Calculated properties

Ti$_{2}$Si$_{3}$C$_{5}$ (P3m1, trigonal), in the Hf$_{2}$Si$_{3}$C$_{5}$ lattice | DFT-PBEsol (remark: doubtful) | electron effective mass m* 0.91 m_0
half-Heusler VNiAs | DFT-PBEsol | atomic volume 14.2 Å^3/atom
GeSi3 (Cm) | DFT-PBEsol (remark: doubtful) | electron effective mass m* 0.27 m_0
BiSbCl$_{6}$, two-dimensional structure | DFT-PBEsol | lowest zone-center optical phonon frequency (negative if imaginary) -47.41 cm^-1